We ran DFT-r2SCAN on trigonal Ba2Gd5Sb3Te4 (P3m1) and found that its heat of formation is -1.60 eV atom⁻¹.

When Ag3Ge5P6 (I-43m) is calculated with r²SCAN+rVV10, the heat of formation is -0.05 eV atom⁻¹.

When Bi12Se19 (C2/m) is calculated with r²SCAN+rVV10, the heat of formation is -0.40 eV atom⁻¹.

When trigonal Hf5Li13N12Sc (P31m) is calculated with DFT-r2SCAN, the heat of formation is -1.27 eV atom⁻¹.